{"compound": "Pm-3m CsBr(110) on I41/amd ZrSiO4(100)", "method": "r2SCAN+rVV10 with HSE06 band edges", "VBO (film relative to the substrate) [eV]": 1.07, "CBO (film relative to the substrate) [eV]": 0.148}
{"compound": "B1 MgO(100)/cubic BaSe(100) heterojunction", "method": "r2SCAN+rVV10 with HSE06 band edges", "VBO (film relative to the substrate) [eV]": -1.61, "CBO (film relative to the substrate) [eV]": 2.42}
{"compound": "orthorhombic SiSe2(110)/tetragonal Bi2O2Se(103) heterojunction", "method": "r2SCAN+rVV10 with HSE06 band edges", "VBO (film relative to the substrate) [eV]": -0.749, "CBO (film relative to the substrate) [eV]": 0.960}
{"compound": "Fm-3m MgO(100) on I4/mmm Ca4Sb2O(001)", "method": "r2SCAN+rVV10 with HSE06 band edges", "VBO (film relative to the substrate) [eV]": -3.11, "CBO (film relative to the substrate) [eV]": 2.22}
{"compound": "R-3m CuAlO2(01-12) on Imma Zn2SnO4(010) [spinel (110)]", "method": "r2SCAN+rVV10 with HSE06 band edges", "VBO (film relative to the substrate) [eV]": 1.18, "CBO (film relative to the substrate) [eV]": 1.86}
{"compound": "F-43m InAs(110) on P4/nmm BaZrN2(001)", "method": "r2SCAN+rVV10 with HSE06 band edges", "VBO (film relative to the substrate) [eV]": 0.215, "CBO (film relative to the substrate) [eV]": -1.48}
{"compound": "orthorhombic ZrGeTe4(010)/tetragonal CuInS2(110) heterojunction", "method": "r2SCAN+rVV10 with HSE06 band edges", "VBO (film relative to the substrate) [eV]": 0.562, "CBO (film relative to the substrate) [eV]": 0.0121}
{"compound": "orthorhombic SrZrO3(001)/cubic GaAs(110) heterojunction", "method": "r2SCAN+rVV10 with HSE06 band edges", "VBO (film relative to the substrate) [eV]": -3.56, "CBO (film relative to the substrate) [eV]": 0.433}
{"compound": "orthorhombic AlGaN2(100) [wurtzite (11-20)]/cubic GaP(110) heterojunction", "method": "r2SCAN+rVV10 with HSE06 band edges", "VBO (film relative to the substrate) [eV]": -1.57, "CBO (film relative to the substrate) [eV]": 0.606}
{"compound": "orthorhombic BaCl2(101)/SnSe(100) (Pnma) heterojunction", "method": "r2SCAN+rVV10 with HSE06 band edges", "VBO (film relative to the substrate) [eV]": -3.27, "CBO (film relative to the substrate) [eV]": 2.00}
{"compound": "cubic RbF(100)/tetragonal BaWO4(001) heterojunction", "method": "r2SCAN+rVV10 with HSE06 band edges", "VBO (film relative to the substrate) [eV]": -0.844, "CBO (film relative to the substrate) [eV]": 0.682}
{"compound": "t-HfO2(101)/trigonal Ge2As2Te5(0001) heterojunction", "method": "r2SCAN+rVV10 with HSE06 band edges", "VBO (film relative to the substrate) [eV]": -2.94, "CBO (film relative to the substrate) [eV]": 2.91}
{"compound": "cubic CsBr(110)/cubic CsAu(110) heterojunction", "method": "r2SCAN+rVV10 with HSE06 band edges", "VBO (film relative to the substrate) [eV]": -2.43, "CBO (film relative to the substrate) [eV]": 2.07}
{"compound": "cubic LiBr(110)/orthorhombic SnWO4(010) heterojunction", "method": "r2SCAN+rVV10 with HSE06 band edges", "VBO (film relative to the substrate) [eV]": -1.37, "CBO (film relative to the substrate) [eV]": 2.99}
{"compound": "P63mc BeO(10-10) on F-43m InP(100)", "method": "r2SCAN+rVV10 with HSE06 band edges", "VBO (film relative to the substrate) [eV]": -3.51, "CBO (film relative to the substrate) [eV]": 4.70}
{"compound": "cubic BaS(100)/orthorhombic Ba5Sb4(001) heterojunction", "method": "r2SCAN+rVV10 with HSE06 band edges", "VBO (film relative to the substrate) [eV]": -2.18, "CBO (film relative to the substrate) [eV]": 0.172}
{"compound": "cubic ZnTe(110)/chalcopyrite AgAlTe2(110) heterojunction", "method": "r2SCAN+rVV10 with HSE06 band edges", "VBO (film relative to the substrate) [eV]": 0.0374, "CBO (film relative to the substrate) [eV]": 0.109}
{"compound": "cubic SrS(100)/cubic InP(110) heterojunction, fit 2", "method": "r2SCAN+rVV10 with HSE06 band edges", "VBO (film relative to the substrate) [eV]": -0.472, "CBO (film relative to the substrate) [eV]": 1.56}
{"compound": "cubic PbS(110)/cubic Y2O3(110) heterojunction", "method": "r2SCAN+rVV10 with HSE06 band edges", "VBO (film relative to the substrate) [eV]": 2.30, "CBO (film relative to the substrate) [eV]": -2.93}
{"compound": "cubic BaF2(111)/tetragonal GeO2(100) heterojunction, fit 2", "method": "r2SCAN+rVV10 with HSE06 band edges", "VBO (film relative to the substrate) [eV]": -1.24, "CBO (film relative to the substrate) [eV]": 3.84}
{"compound": "P42/mnm ZnF2(110) on R-3m NiCl2(0001)", "method": "r2SCAN+rVV10 with HSE06 band edges", "VBO (film relative to the substrate) [eV]": -2.29, "CBO (film relative to the substrate) [eV]": -0.369}
{"compound": "cubic PbS(100)/SiC(110) (F-43m) heterojunction", "method": "r2SCAN+rVV10 with HSE06 band edges", "VBO (film relative to the substrate) [eV]": 1.01, "CBO (film relative to the substrate) [eV]": -0.774}
{"compound": "t-HfO2(101)/rhombohedral KErS2(0001) heterojunction", "method": "r2SCAN+rVV10 with HSE06 band edges", "remark": "4f levels left out", "VBO (film relative to the substrate) [eV]": -5.33, "CBO (film relative to the substrate) [eV]": -2.22}
{"compound": "B1 KF(100)/4H SiC(11-20) heterojunction", "method": "r2SCAN+rVV10 with HSE06 band edges", "VBO (film relative to the substrate) [eV]": -5.57, "CBO (film relative to the substrate) [eV]": -0.317}